First-principles data

Hf$_2$Si$_{0.75}$Ga$_{0.25}$ (space group I4/mcm), random mixed crystal
functional: r²SCAN
energy of formation: -0.7 eV per atom